{"formula": "La2H4Se", "sg": "P-3m1", "xc": "a fit to the RPA's screening (on r2SCAN's bands)", "range-separation parameter μ [Å⁻¹]": 1.29}
{"formula": "MnTa2O6", "sg": "P42/mnm", "xc": "r2SCAN", "mass density [g cm⁻³]": 8.05, "E_hull (compound itself excluded from the hull) [meV/atom]": 8, "E_coh per atom [eV/atom]": 6.91, "measured": "MnTa2O6 (manganotantalite, Pbcn): density = 8.003 g/cm³ (given as specific gravity)"}
{"formula": "CaScGaO4", "sg": "R3m", "xc": "HSE06", "calculated band gap [eV]": 4.71}
{"formula": "LuCo3NiB", "sg": "Cmmm", "xc": "r2SCAN+rVV10", "largest atomic magnetic moment [μ_B]": 1.80, "saturation magnetic polarisation Js [T]": 0.00, "magnitude of the spin polarization at the Fermi level [%]": 0.00, "magnetic energy difference ΔE = E_other − EFM (lowest-energy other order) [meV per magnetic atom]": -11}
{"formula": "Be35PdSe36", "sg": "Cm", "xc": "HSE06", "calculated band gap [eV]": 1.19}
{"formula": "Rh2TaGa", "sg": "I4/mmm", "xc": "r2SCAN", "elongation of the equilibrium crystal shape": 1, "flatness of the equilibrium crystal shape": 1.03, "average surface energy of the equilibrium crystal shape [J m-2]": 2.05, "ΔEf (5 nm particle) [eV/atom]": -0.468, "degree of sphericity of the equilibrium crystal habit": 0.91}
{"formula": "MnPt6Zn5", "sg": "Cmmm", "xc": "r2SCAN", "calculated band gap [eV]": 0.00}
{"formula": "Ca3Pt4Cd8", "sg": "Fm-3m", "case": "(100) surface", "xc": "r2SCAN", "surface energy [J m-2]": 0.93}
{"formula": "LaPdPb", "sg": "P-62m", "case": "neutral palladium vacancy defect (v_Pd)", "xc": "r2SCAN", "vacancy-induced Δμ_tot [μ_B]": 0.00}
{"formula": "CaPb2", "sg": "C2/m", "xc": "r2SCAN+rVV10", "compression modulus [GPa]": 42}
{"formula": "Hf5O2N5", "sg": "C2/m", "xc": "LDA", "volume per atom [Å3/atom]": 11.2}
{"formula": "Ca5Si3", "sg": "I4/mcm", "case": "(102) surface plane", "xc": "r2SCAN", "vacuum work function [eV]": 2.97}